Calculations on Ge substituting for N at an extrinsic stacking fault (ESF) on (0001) in GaN (P6$_3$mc) (charge -1) with HSE06 on r²SCAN geometries (remark: not checked against measurements) yield a dopant segregation energy at the site closest to the fault plane, taken from the side of the polar fault with the lower dopant energy, negative values meaning segregation is favored of -0.043 eV and a minimum segregation energy over sites near the planar fault, for the side of the polar fault on which the defect has the lower energy, negative if bound to the fault of -0.070 eV.

Calculations on Nb substituting for Ru at the (10$\bar{1}$2) coherent twin boundary in Ru (P6$_3$/mmc) with PBEsol on r²SCAN geometries (remark: not checked against measurements) yield a segregation energy E$_{seg}$ at the fault-plane site with the smaller atomic volume, negative if segregation is favourable of 0.117 eV and a segregation energy at the lowest-energy site near the fault (negative = bound) of -0.633 eV.

With HSE06 on r²SCAN geometries, we obtain for silicon on a carbon site at an antiphase domain boundary lying on (110) in SiC (F$\bar{4}$3m) (after sliding sideways from the ideal structure, charge 0) (remark: not checked against measurements; the reference site may not be converged) a ΔE$_{seg}$ (site adjacent to the fault plane, nearest position, negative = segregation favored) of -2.564 eV.

Calculations on Ag replacing Al at the peak of the γ-surface path for a 1/6[11$\bar{2}$] displacement on (111) in Al (Fm$\bar{3}$m) with r2SCAN (remark: not checked against measurements) yield a ΔE$_{seg}$ (site adjacent to the fault plane, nearest position, negative = segregation favored) of -0.028 eV and a change in fault energy per 1% of sites, estimated for a dilute random solid solution of -0.4 mJ/m².

Calculations on sodium replacing zinc at the intrinsic stacking fault on the (111) plane in ZnTe (F$\bar{4}$3m) (charge -1) with r2SCAN (remark: not checked against measurements) yield a dopant segregation energy at the site closest to the fault plane, taken from the side of the polar fault with the lower dopant energy, negative values meaning segregation is favored of -0.047 eV.

Calculations on the Sb_Co defect 0.1 Å beneath the Co/Si-terminated (100) surface of CoSi (Sb relaxes off the site) with r²SCAN+rVV10 on rescaled rev-vdW-DF2 geometries (remark: the same calculation in rev-vdW-DF2 missed its lab check on pure metals; the slab may have a lower magnetic state; metastable, as the impurity lies lower away from the site; reference state: metastable, as a structure with a displaced host atom lies over 1 eV lower) yield a segregation energy E$_{seg}$ with respect to the same type of site at a depth of 4.3 Å (negative if this site is favoured) of -5.68 eV.

With HSE06 on r²SCAN geometries (VASP), we obtain for a substitutional selenium atom occupying the germanium site at the (0001) stacking fault of type I3 (T2) in Ge (P6$_3$/mmc) (charge 0) (remark: not checked against measurements) a ΔE$_{seg}$ (site adjacent to the fault plane, nearest position, negative = segregation favored) of 0.111 eV and a segregation energy at the lowest-energy site near the fault (negative = bound) of 0.040 eV.

Calculations on Ti replacing Rh at the peak of the γ-surface path for a 1/6[11$\bar{2}$] displacement on (111) in Rh (Fm$\bar{3}$m) with r2SCAN (remark: not checked against measurements) yield a ΔE$_{seg}$ (site adjacent to the fault plane, nearest position, negative = segregation favored) of 0.019 eV, a segregation energy at the lowest-energy site near the fault (negative = bound) of -0.137 eV and a change in fault energy per 1% of sites, estimated for a dilute random solid solution of -5.2 mJ/m².

Calculations on Nb replacing W at the peak of the γ-surface path for a 1/2[1$\bar{1}$1] displacement on (110) in W (Im$\bar{3}$m) with PBEsol on r²SCAN geometries (remark: not checked against measurements) yield a ΔE$_{seg}$ (site adjacent to the fault plane, nearest position, negative = segregation favored) of -0.019 eV.

Calculations on the NbSi$_2$(10$\bar{1}$2) slab with one I atom substituted at the Nb site 0.7 Å below its Si-terminated surface (I relaxes off the site) with BEEF-vdW on rescaled rev-vdW-DF2 geometries (remark: the same calculation in rev-vdW-DF2 missed its lab check on pure metals; a host atom moved far off its site; reference state: a host atom moved far off its site) yield a segregation energy E$_{seg}$ with respect to the same type of site at a depth of 4.1 Å (negative if this site is favoured) of -5.85 eV.

With r2SCAN, we obtain for Rh substituting for Mo at the (112) coherent twin boundary in Mo (Im$\bar{3}$m) (remark: not checked against measurements) a ΔE$_{seg}$ (site adjacent to the fault plane, nearest position, negative = segregation favored) of -0.523 eV and a segregation energy at the lowest-energy site near the fault (negative = bound) of -0.572 eV.

Calculations on B on C's site at the coherent twin boundary on (111) in C (Fd-3m) (charge -1) with PBEsol on r²SCAN geometries (remark: not checked against measurements) yield a ΔE$_{seg}$ (site adjacent to the fault plane, nearest position, negative = segregation favored) of -0.075 eV.